## gaseous HfHCl2, name: dichlorohydridohafnium
ωB97M-V without VV10//ωB97X-D3(BJ) results
remark: not checked against measurements
mean electronic polarisability at zero frequency: 11.2 Å^3

## gas-phase bond fission of NHCl yielding NH + Cl
CCSD(T)//ωB97X-D3(BJ) results
remark: not checked against measurements
ΔE_diss(0 K): 2.57 eV

## gaseous Al(acac)2, name: bis(acetylacetonato)aluminium
PBE0-D3(BJ)//ωB97X-D3(BJ) results
remark: not checked against measurements; a ground state's spin is unsure
adiabatic electron affinity Eea: 1.13 eV
VDE of the anion: 1.10 eV

## GaAs (F-43m), C on Ga's site at the Ga core of the 90° Shockley partial, Burgers vector 1/6⟨112⟩, line along ⟨110⟩, glide plane (111), core structure: glide set, with the double-period reconstruction, one defect per 16.0 Å of line
r2SCAN results
remark: not checked against measurements
+1/0 charge-state transition energy in the bulk crystal, away from the dislocation, referenced to the bulk valence band edge: 0.85 eV

## clean W(110), Cl atom (in Cl2Mo; bonded to Mo, and to W of the surface; one of 2 alike) of reacted MoCl5 (split into Cl2Mo (on W) and 3 × Cl (on W)), coverage 0.88 × 10¹⁴ cm⁻²
r2SCAN on r2SCAN+rVV10 geometries results
remark: other products may be lower
atoms-in-molecules (AIM) charge on Cl in the ground state: -0.61 e
Bader charge on Cl in the core-hole state, including the charge of the hole: -0.07 e
screening electrons gained by the adsorbate with the core hole (Bader count, which overstates charge transfer): 0.73

## amorphous InGaZnO4 of low density (5.24 g/cm³), O atom (bonded to 2 In, 1 Ga and 1 Zn at 1.83 to 2.54 Å), defect-free, quenched sample 5
r2SCAN with semicore states results
remark: such values missed their lab check; a learned potential made the glass; the sign means little, as η is near 1
C_Q (e²qQ/h) of ¹⁷O: -2.14 MHz

## CaBe2Ge2-type SrPt2As2, relaxed using the r2SCAN functional
HSE06 results
average Fermi velocity: 6.55 ×10⁵ m/s

## bixbyite indium(III) oxide, vanadium incorporated on the In sublattice, In site surrounded by 6 O atoms averaging 2.19 Å away, m_tot(q = +1) = 1 μB, m_tot(q = 0) = 2 μB
DD-r2SCAN results
offset ΔQ of the potential energy curve minima for charge states +1 and 0: 1.91 amu^½ Å
maximum displacement of any atom between the q = +1 and q = 0 geometries: 0.22 Å

## beta-silicon nitride, Zr incorporated on the Si sublattice (Zr_Si), charge -1, spin 1/2, about Cs symmetry, nucleus: Si with 4 N at 1.67 to 1.76 Å, 2.93 Å from the atom with the most spin, mean of 2 alike
r2SCAN on HSE06 geometries results
remark: the isotropic part lacks core polarization
²⁹Si Fermi contact term: -2.04 MHz
anisotropic ²⁹Si hyperfine constant b (A∥ = a + 2b): -4.35 MHz

## Ti-substituted Pca2₁ Hf0.5Zr0.5O2, 6.25% of cation sites, -3% biaxially strained (111) film, disorder represented by a single Hf15Zr15Ti2O64 SQS, concerted polarization flip along the tetragonal pathway
r2SCAN+rVV10 results
mean anion displacement relative to the cations: 0.607 Å
effective charge of an anion over its travel: -1.98 e

## the aqueous cleavage of the Si-C bond of Si(OH)3-CH2SiH3 (a cluster model of SiC or SiCO) by F⁻, 1 further explicit water, etchant at 1 mol/L, associative path
ωB97M-V/SMD//B3LYP-D4 results
remark: this method missed its lab check; B3LYP-D4 and ωB97M-V disagree, so the saddle may be misplaced; with so few waters the separated reactants lie too high, so the etchant seems too reactive
in vacuo electronic energy contribution to the free energy of activation at 25 °C: 52.9 kJ/mol
continuum solvation term of the activation Gibbs energy ΔG‡ at 25 °C: 59.0 kJ/mol
ZPE correction to the activation free energy at 25 °C: -7.8 kJ/mol
thermal contribution to the activation enthalpy (excluding zero-point energy) at 25 °C: 1.0 kJ/mol
-TΔS term in the Gibbs free energy barrier at 25 °C: -1.6 kJ/mol

## inverse spinel zinc orthostannate (#91), Mg at an interstitial site (Mg_i)
DD-RSH-CAM results
remark: the guest may have taken a host atom's site
shortest Mg–O bond length, q = +2: 2.03 Å